DFT results

Task: estimate the r²SCAN+rVV10 result for La6Os2PtBr3 (C2/m).
Answer: Fermi-level density of states 0.38 per eV per atom

Task: estimate the DFT-r2SCAN result for Pd14PtAg (Amm2).
Answer: Fermi-level density of states 1.22 per eV per atom

Task: estimate the DFT-r2SCAN result for SrAg10Zn2 (Fmmm).
Answer: Fermi-level density of states 0.28 per eV per atom

Task: estimate the DFT-r2SCAN result for Ta3Cr (P4/mmm).
Answer: Fermi-level density of states 1.04 per eV per atom

Q: What does DFT-r2SCAN give for Y3Zr (P-6m2)?
A: The Fermi-level density of states is 0.77 per eV per atom.

Q: What does DFT-r2SCAN give for Hf6MoPt (I4/mmm)?
A: The Fermi-level density of states is 1.04 per eV per atom.

Task: estimate the DFT-r2SCAN result for Y3PdO (Cmcm).
Answer: Fermi-level density of states 0.73 per eV per atom

Task: estimate the DFT-r2SCAN result for Zr2Fe3Ga (P63/mmc).
Answer: Fermi-level density of states 0.80 per eV per atom